Computed values

Within r2SCAN+rVV10, BiCl4Rb in C2/c is found to have an average Bader volume of Rb of 29.1 Å3, an average Bader volume of Bi of 20.7 Å3 and an average Bader volume of Cl of 34.5 Å3.
Mn3O8Zn2 in P63mc was studied in r2SCAN+U, where its average Bader volume of Zn equals 9.4 Å3, its average Bader volume of Mn equals 6.8 Å3 and its average Bader volume of O equals 11.7 Å3.
NiPdTeO6 in P42nm was studied in r2SCAN+U, where its average Bader volume of Ni equals 8.2 Å3, its average Bader volume of Pd equals 10.9 Å3, its average Bader volume of Te equals 8.9 Å3 and its average Bader volume of O equals 11.4 Å3.
GeRu3Sc3Si2 in P-62m was studied in r²SCAN, where its average Bader volume of Sc equals 10.1 Å3, its average Bader volume of Ru equals 19.8 Å3, its average Bader volume of Ge equals 14.0 Å3 and its average Bader volume of Si equals 19.0 Å3.
Ni3Sr3Zn in Cmcm was studied in r²SCAN, where its average Bader volume of Sr equals 21.1 Å3, its average Bader volume of Ni equals 24.1 Å3 and its average Bader volume of Zn equals 22.8 Å3.
Within r2SCAN+rVV10, C10H9BrN2O3 in P-1 is found to have an average Bader volume of C of 9.1 Å3, an average Bader volume of H of 5.4 Å3, an average Bader volume of O of 16.9 Å3, an average Bader volume of N of 12.0 Å3 and an average Bader volume of Br of 33.9 Å3.
C8H11ClCuN2O3S in P-1 was studied in r2SCAN+rVV10, where its average Bader volume of Cl equals 28.0 Å3.
Within r²SCAN, Nb2MnPt3 in Cmmm is found to have an average Bader volume of Nb of 13.1 Å3, an average Bader volume of Mn of 11.0 Å3 and an average Bader volume of Pt of 18.9 Å3.
Within r²SCAN, BaAl11 in I41/amd is found to have an average Bader volume of Ba of 25.4 Å3 and an average Bader volume of Al of 18.3 Å3.
Within r²SCAN, V2Mo3Cr4 in P-3m1 is found to have an average Bader volume of V of 10.9 Å3, an average Bader volume of Mo of 16.9 Å3 and an average Bader volume of Cr of 12.5 Å3.
CaO13P3Sn3 in P21/m was studied in r²SCAN, where its average Bader volume of Ca equals 13.4 Å3, its average Bader volume of Sn equals 16.0 Å3, its average Bader volume of P equals 2.9 Å3 and its average Bader volume of O equals 16.2 Å3.
neptunium(IV) bromide in P2/c was studied in r2SCAN+rVV10, where its average Bader volume of Np equals 19.8 Å3 and its average Bader volume of Br equals 38.6 Å3.
Br6InNiTl in P312 was studied in r2SCAN+U+rVV10, where its average Bader volume of Tl equals 32.9 Å3, its average Bader volume of Ni equals 11.3 Å3, its average Bader volume of In equals 15.2 Å3 and its average Bader volume of Br equals 36.4 Å3.
Within r²SCAN, tribarium tungstate in P-1 is found to have an average Bader volume of Ba of 24.6 Å3, an average Bader volume of W of 8.7 Å3 and an average Bader volume of O of 15.2 Å3.
Lu2Se4Sr in Pnma was studied in r2SCAN+rVV10, where its average Bader volume of Sr equals 19.2 Å3, its average Bader volume of Lu equals 14.5 Å3 and its average Bader volume of Se equals 33.9 Å3.
Within r²SCAN, La8Pd5Pt in I-4 is found to have an average Bader volume of La of 24.5 Å3, an average Bader volume of Pd of 31.6 Å3 and an average Bader volume of Pt of 33.4 Å3.